When Ru<sub>2</sub>MnGe (P4/mmm, tetragonal) is calculated with r2SCAN, the electrons per atom (filled shells, Ru 4d) is 7.5, the band centre from the Fermi level (filled shells, Ru 4d) is -2.79 eV, the electrons per atom (filled shells, Mn 3d) is 5.5, the band centre from the Fermi level (filled shells, Mn 3d) is -2.96 eV, the electrons per atom (filled shells, Ge 4s) is 1.3 and the band centre from the Fermi level (filled shells, Ge 4s) is -10.02 eV. We ran r2SCAN on NbPdSi (Pnma) and found that its energy of formation is -0.7 eV per atom. When SrCa<sub>7</sub>Mn<sub>6</sub>Ti<sub>2</sub>O<sub>23</sub> (P1, triclinic) is calculated with r2SCAN+U, the nearest neighbours (Ti–O) is 1.75 Å, the nearest neighbours (Mn–O) is 1.88 Å, the nearest neighbours (Ca–O) is 2.31 Å and the nearest neighbours (Sr–O) is 2.44 Å. We ran r2SCAN on TiTa<sub>3</sub>Mn<sub>8</sub> (P3m1, trigonal) and found that its field gradient Vzz (Ti) is -1.37 ×10²¹ V/m², its field gradient's asymmetry (Ti) is 0.48, its quadrupole coupling size (Ti) is 8.16 MHz and its highest NQR line (Ti) is 1.71 MHz. We ran r2SCAN on In<sub>4</sub>Sn (C2/m, monoclinic) and found that its volume is 27 Å³ per atom. We ran r2SCAN on Ti2CuB2 (Cmmm) and found that its interband ε2 (3 eV) is 14 and its interband ε2 (5 eV) is 9.3. When iron aluminate (I4<sub>1</sub>/amd, tetragonal) is calculated with r2SCAN+U, the net moment is 0.0 μB per atom. When SrZn2Sn2 (P4/nmm) is calculated with r2SCAN, the energy of formation is -0.4 eV per atom.